DFT results

Compound	System	Functional	Remark	Result
a-InGaZnO4 (cooling rate 3 K/ps)	O atom (bonded to 2 In and 1 Ga; 2.89 Å from the defect) at an O vacancy (charge +2; the missing O was bonded to 2 In, 1 Ga and 1 Zn; nearest metals In at 2.4 Å, In at 2.5 Å, Zn at 2.5 Å, Ga at 2.9 Å and Ga at 3.4 Å)	HSE06 on r2SCAN geometries	such values missed their lab check; a learned potential made the glass	quadrupole coupling C_Q of ¹⁷O 5.82 MHz
a-InGaZnO (In:Ga:Zn = 2:2:1)	O atom (bonded to 2 In and 1 Ga; 2.60 Å from the defect) at interstitial H (charge -1; as H on metal; nearest metals In at 1.9 Å, In at 2.0 Å, Zn at 2.5 Å, Ga at 2.7 Å and Zn at 3.1 Å)	DFT-r2SCAN	such values missed their lab check; a learned potential made the glass; usually not the lowest form at this charge; includes a lasting rearrangement of the glass	quadrupole coupling C_Q of ¹⁷O 4.98 MHz; field-gradient asymmetry η 0.61
amorphous In-Ga-O with In:Ga = 3:1	O atom (bonded to 4 In at 2.12 to 2.25 Å), pristine, quenched model 3	r2SCAN with semicore states	such values missed their lab check; a learned potential made the glass; the sign means little, as η is near 1	quadrupole coupling C_Q of ¹⁷O -1.45 MHz
amorphous Ga2O3	O atom (bonded to 3 Ga; 3.02 Å from the defect) at interstitial H (charge +1; as a hydroxyl; nearest metals Ga at 2.5 Å, Ga at 2.7 Å, Ga at 2.8 Å, Ga at 2.8 Å and Ga at 2.8 Å)	LAK on r2SCAN geometries	such values missed their lab check; a learned potential made the glass	quadrupole coupling C_Q of ¹⁷O 5.26 MHz
a-InGaZnO (In:Ga:Zn = 4:1:1)	O atom (neighbours Ga at 1.86 Å (which has 4 O), Ga at 1.90 Å (4 O), In at 2.19 Å (5 O); 2.61 Å from the defect) at interstitial H (charge -1; as H on metal; nearest metals Zn at 1.7 Å, Ga at 1.7 Å, Zn at 2.3 Å, Zn at 2.7 Å and Ga at 3.1 Å)	LAK on r2SCAN geometries	such values missed their lab check; a learned potential made the glass; usually not the lowest form at this charge	quadrupole coupling C_Q of ¹⁷O 5.47 MHz; field-gradient asymmetry η 0.17
a-InGaZnO (In:Ga:Zn = 2:1:1)	O atom (bonded to 2 In and 1 Ga; 2.85 Å from the defect) at an O vacancy holding two H (charge 0; as two H on metals; the missing O was bonded to 1 In, 1 Ga and 2 Zn; nearest metals In at 1.9 Å, Ga at 2.0 Å, Zn at 2.1 Å, Zn at 2.2 Å and Zn at 3.6 Å)	LAK on r2SCAN geometries	such values missed their lab check; a learned potential made the glass	quadrupole coupling C_Q of ¹⁷O 4.90 MHz
a-InGaZnO (In:Ga:Zn = 1:1:4)	O atom (bonded to 1 In, 1 Ga and 1 Zn; 2.57 Å from the defect) at interstitial H (charge -1; as H on metal; nearest metals Ga at 1.6 Å, In at 2.2 Å, Zn at 2.5 Å, In at 3.4 Å and Ga at 3.5 Å)	DFT-r2SCAN	such values missed their lab check; a learned potential made the glass; usually not the lowest form at this charge; includes a lasting rearrangement of the glass	quadrupole coupling C_Q of ¹⁷O 5.27 MHz; field-gradient asymmetry η 0.30
amorphous In-Ga-O with In:Ga = 1:2	O atom (bonded to 1 In and 2 Ga; 2.83 Å from the defect) at interstitial H (charge -1; as H on metal; nearest metals Ga at 1.8 Å, In at 1.9 Å, In at 2.7 Å, Ga at 2.9 Å and Ga at 3.4 Å)	HSE06 on r2SCAN geometries	such values missed their lab check; a learned potential made the glass; usually not the lowest form at this charge	quadrupole coupling C_Q of ¹⁷O 4.44 MHz